Calculated properties

CdI2-type MgI2 (P-3m1), on the r2SCAN+rVV10 structure by diffusion Monte Carlo => cohesive energy 2.68 eV per atom [measured: cohesive energy 2.52 eV per atom (heats of formation)]
cochromite (cobalt chromite) by r2SCAN => spin moment at the Co site 2.39 μ_B, spin moment at the Cr site 2.42 μ_B